Simulation summary

With DD-PBE0 on HSE06 geometries, we obtain for interstitial Sc in diamond cubic Si [Fd-3m] (charge +2, spin 1/2, about C3v symmetry, nucleus: Sc with 10 Si at 2.49 to 2.83 Å, part of the defect and with the most spin) an integrated spin magnetization in the atom's Voronoi volume of 0.290 electrons.

Calculations on the (As(Si)–N(i)) defect complex in 4H-carborundum (4H polytype, charge +1, spin 1/2, on the quasi-cubic site of Si, about C1 symmetry, nucleus: Si with 4 C at 1.80 to 1.88 Å, 1.8 Å from the atom with the most spin) with r²SCAN on HSE06 geometries yield an integrated spin magnetization in the atom's Voronoi volume of 0.002 electrons.